DFT results

When Ru2CuPt2Co2 (#6) is calculated with r²SCAN+rVV10 (remark: doubtful: it includes the strain energy of another functional's geometry), the E_f is 0.15 eV atom⁻¹. We ran DFT-r2SCAN on TaFeLaBaO6 (#8) (constrained to the BaLaFeBiO6 lattice) and found that its average nearest-neighbor distance is 2.133 Å and its ⟨d⟩ from the Ta site to its 6 NNs is 2.020 Å. When AlSe (#139) is calculated with DFT-PBEsol, the volume per atom is 19.7 A^3/atom. When Cd2AgCe (#225) is calculated with OFR2, the net magnetic moment μ is 0.26 μB/atom.